Task: estimate the r2SCAN result for ordered TiS0.5SeTe0.5 in P3m1.
Answer: N(E) within ~0.2 eV of EF 0.322 states/eV per atom

Task: estimate the HSE06 result for LiTiIrSn in F-43m.
Answer: calculated smallest direct gap 2.208 eV

Q: What does r2SCAN+D3(BJ) give for ordered W0.75Mo0.25SO in Pm (-1% uniaxial strain along [100])?
A: The lattice parameter a is 5.044 Å, the b is 2.994 Å, the unit-cell parameter c is 11.58 Å, the D_calc is 7.975 g/cm3, the average nearest-neighbor distance ⟨dNN⟩ is 2.134 Å and the shortest W–neighbor distance in the first coordination shell is 1.984 Å.

Task: estimate the HSE06 result for Mn2Fe2PdPt in P2/m (remark: not the ground state).
Answer: magnetization M 2.54 μ_B/atom

Q: What does PBEsol give for Rb2Na2TiSe4 in C222 (remark: doubtful)?
A: The effective mass of electrons is 1.74 mₑ.

Task: estimate the HSE06 result for Hf3Pd in P4/mmm.
Answer: min. optical phonon freq. at Γ (imag. as negative) 90.20 cm-1

Task: estimate the vdW-DF-C09 result for La2GeCN4F2 in C2/m.
Answer: effective mass of electrons 0.87 mₑ

Task: estimate the PBEsol result for Mn5Pd in P4/mmm (remark: doubtful).
Answer: E_f 0.03 eV/atom

Task: estimate the PBEsol result for LaCuGe in P-6m2.
Answer: E_f -0.65 eV/atom

Q: What does LDA give for CaLaFe2C2 in Imma?
A: The N(E) within ~0.4 eV of EF is 0.847 states/eV per atom.

Task: estimate the r2SCAN result for ordered Hf2In0.5Al0.5 in P-6m2.
Answer: D_calc 11.46 g/cm3, average nearest-neighbor distance ⟨dNN⟩ 2.853 Å, lattice parameter a 4.908 Å, unit-cell parameter c 5.944 Å and average first-shell bond length around the Hf site 3.119 Å

Task: estimate the HSE06 result for BeZnSe2 in P-4m2.
Answer: calculated smallest direct gap 3.534 eV

Q: What does HSE06 give for TaZrVN3 in P-6?
A: The N(E) within ~0.2 eV of EF is 0.235 states/eV per atom.

Task: estimate the PBEsol+D3 result for LiAuH2 in R-3m.
Answer: E_f -0.32 eV/atom

Task: estimate the r2SCAN result for In4Sn in C2/m (+1.5% biaxial strain in the (001) plane) (remark: doubtful).
Answer: maximum first-shell bond length around indium 3.751 Å

Q: What does HSE06 give for Ag2CuSbS4 in I-42m?
A: The E_f is -0.22 eV/atom.